First-principles data

Crystal, Symmetry, System, Functional, Remark, Unpaired electrons (charge +2), Unpaired electrons (charge +1), Unpaired electrons (charge 0), Unpaired electrons (charge -1), Unpaired electrons (charge -3)
monoclinic ordered Ga0.125Al0.875N, Cm, "nitrogen on the aluminum site (NAl), crystallographic site 4b, atomic coordinates (0.25, 0.25, 0.5)", r²SCAN with HSE06 band edges, further charges may be stable, 0.00, 1, 0.00, 1, 1